Computed values

formula	space group	system	method	result
Ca6AlSnO2	Fm-3m	+3% biaxial strain in the (001) plane, other dimensions held	DFT-r2SCAN	mean nearest-neighbor separation 2.652 Å; smallest first-neighbour distance of tin 3.464 Å; longest Sn bond length in the first coordination shell 3.515 Å
PuB$_{12}$	Fm-3m, no. 225	uniaxial strain ∥ [001]: +3%, transverse dimensions constant	DFT-PBEsol	mean nearest-neighbor separation 1.796 Å; smallest first-neighbour distance of boron 1.713 Å; longest B bond length in the first coordination shell 1.796 Å
V$_{3}$Te$_{4}$	C2/m, no. 12	shear strain of +1.5% between the [100] and [010] directions	DFT-PBEsol	mean nearest-neighbor separation 2.639 Å; smallest first-neighbour distance of tellurium 2.597 Å; longest Te bond length in the first coordination shell 2.872 Å
ScCu$_{2}$O$_{4}$	I4$_{1}$/a, no. 88	with the lattice vectors of GdCu$_{2}$O$_{4}$	DFT-PBEsol	mean nearest-neighbor separation 1.956 Å; average of the 8 shortest interatomic distances from the Sc site 2.338 Å
Nb$_{8}$Ti	I4/mmm, no. 139	-3.6% (100) biaxial strain, out-of-plane dimension fixed	DFT-r2SCAN	mean nearest-neighbor separation 2.772 Å; smallest first-neighbour distance of titanium 2.784 Å; longest Ti bond length in the first coordination shell 2.784 Å
CaYZn$_{2}$Ga$_{2}$	P-3m1, no. 164	+2% (0001) biaxial strain, out-of-plane dimension fixed	DFT-r2SCAN	mean nearest-neighbor separation 2.791 Å; smallest first-neighbour distance of yttrium 3.066 Å; longest Y bond length in the first coordination shell 3.069 Å
In$_{2}$NSb	R3m, no. 160	shear strain of +1.5% between the [0001] and [11-20] directions	DFT-r2SCAN	mean nearest-neighbor separation 2.350 Å; smallest first-neighbour distance of antimony 2.752 Å; longest Sb bond length in the first coordination shell 2.918 Å
MgHfTiO$_{5}$	Cmc2$_{1}$, no. 36	+2.4% (001) biaxial strain, out-of-plane dimension fixed	DFT-r2SCAN	mean nearest-neighbor separation 1.970 Å; smallest first-neighbour distance of hafnium 2.007 Å; longest Hf bond length in the first coordination shell 2.217 Å
ordered Sn$_{0.5}$Ge$_{0.5}$S$_{0.5}$Se$_{1.5}$	P3m1, no. 156	+2.4% (0001) biaxial strain, out-of-plane dimension fixed	HSE06+D3	mean nearest-neighbor separation 2.607 Å; smallest first-neighbour distance of sulfur 2.514 Å; longest S bond length in the first coordination shell 2.590 Å
ScTi2N3	P-3m1	on the lattice of ScHf2N3	DFT-r2SCAN	mean nearest-neighbor separation 2.243 Å; average of the 6 shortest interatomic distances from the Ti site 2.233 Å
Ca$_{4}$SbSe$_{2}$Cl	I4/mmm, no. 139	with the lattice vectors of Ca$_{4}$AsSe$_{2}$Cl	DFT-HSE06	mean nearest-neighbor separation 2.949 Å; average of the 6 shortest interatomic distances from the Sb site 2.968 Å
FeCo3Pt3	R3m	on the lattice of FeCo3Ni3	DFT-PBEsol	mean nearest-neighbor separation 2.394 Å; average of the 12 shortest interatomic distances from the Pt site 2.472 Å